Simulation summary

Q: What does r2SCAN+rVV10 give for ordered MgTe0.5S0.5 (Pna2_1)?
A: The mean atomic volume is 27.4 Å³ per atom.